Formula & Case & Functional & Remark & O K-edge absorption intensity at the top of peak 1 of 4 (as a cross section) [Mb] & Absolute height of the 2nd of 4 peaks in the oxygen K-edge absorption spectrum [Mb] & σ$_{abs}$ at the 3rd of 4 O K-edge peaks [Mb] & Photoabsorption cross-section σ at O K-edge peak 4 of 4 [Mb] \\
\hline
amorphous InGaZnO4 & O atom (neighbours Zn at 1.89 Å (which has 4 O), In at 2.22 Å (6 O), In at 2.23 Å (6 O), In at 2.27 Å (6 O)), defect-free, quenched sample 8, 1 eV broadening, energy scale calibrated to ZnO's measured peak & LAK with a full core hole on r2SCAN geometries & not checked against measurements; a learned potential made the glass & 1.34 & 0.87 & 0.49 & 0.31 \\